{"formula": "Zr₂TiPdNi₃As₄", "sg": "Pm, No. 6", "case": "platinum replacing palladium (Pt_Pd), substituted fraction x = 1/4", "xc": "HSE06", "calculated electronic gap between occupied and empty levels [eV]": 0.000}
{"formula": "AuTlBr4", "sg": "C2/m", "xc": "GW (G0W0@r2SCAN)", "calculated electronic gap between occupied and empty levels [eV]": 2.363}
{"formula": "Sn₂Se₃Te", "sg": "Pm, No. 6", "case": "antimony replacing tin (Sb_Sn) (next to 5 Se and 1 Te), substituted fraction x = 1/8", "xc": "HSE06+D3(BJ)", "calculated electronic gap between occupied and empty levels [eV]": 0.000}
{"formula": "Cd₇ZnS₅Se₃", "sg": "P3m1, No. 156", "case": "iodine replacing selenium (I_Se) (site 1 of 3), substituted fraction x = 1/9", "xc": "HSE06", "calculated electronic gap between occupied and empty levels [eV]": 0.000}